Simulation summary

formula; symmetry; system; functional; remark; result
SmRbP4O12; No. 15; -; hybrid DFT (HSE06); -; "ε∞ 2.53; optical refractive index 1.59; birefringence δ 0.003; sub-gap reflectivity R 0.052; electronic polarisability 20.0 Å³ per formula unit"
AlCuBr4; No. 112; at T = 300 K; r²SCAN+rVV10; -; "lattice thermal conductivity along the a axis within a single 100 nm grain 0.53 W m-1 K-1; lattice contribution to the thermal conductivity along b within one grain of size 100 nm 0.53 W m-1 K-1; lattice contribution to the thermal conductivity along c within one grain of size 100 nm 0.79 W m-1 K-1"
wolframite-type NbGaO4; -; -; hybrid DFT (HSE06); -; "ε∞ 4.70; optical refractive index 2.17; birefringence δ 0.132; sub-gap reflectivity R 0.136; electronic polarisability 8.39 Å³ per formula unit"
K2Pb3C3O9F2; No. 194; -; r²SCAN and r²SCAN+rVV10; -; largest ωLO among the polar modes 1501 cm-1
magnesiotaaffeite-2N'2S (Al8BeMg3O16); -; -; DFT (r2SCAN); -; largest ωLO among the polar modes 986 cm-1
BaSn(PO4)2; C2/m; -; DFT (r2SCAN); -; "relative change in cell parameter a (%) for a relative volume change of 1% 0.57; percentage b-axis strain at 1% volumetric strain 0.06; percentage change in lattice constant c for a volume change of 1% 0.33"
ordered Sr0.25Ca0.75O; No. 221; -; DFT (r2SCAN); -; "high-frequency edge of the phonon DOS 545 cm-1; maximum ωLO(Γ) 545 cm-1; mean vibrational frequency 267 cm-1; θD (from mean phonon frequency) 513 K; largest gap in the phonon spectrum 64 cm-1; vibrational energy at 0 K 49.7 meV per atom"
AgMgGaTe3; Cm; holes; r²SCAN+SOC; The undoped crystal's own electrons and holes change the coefficient by 10 μV/K or more up to 10¹⁸ per cm³ at 600 K and up to 10¹⁹ at 900 K, and the second set's often at heavier doping and lower temperature too. Those values, of which some even have their sign reversed, hang on the gap, and on giving electrons and holes the same relaxation time. r2SCAN usually makes a gap too narrow. HSE06 gives these bands a gap of 0.97 eV; "thermopower S with 1e+18 carriers/cm³ at 300 K 511 μV/K; thermopower S with 1e+19 carriers/cm³ at 300 K 318 μV/K; thermopower S with 1e+20 carriers/cm³ at 300 K 143 μV/K; thermopower S with 1e+21 carriers/cm³ at 300 K 25 μV/K"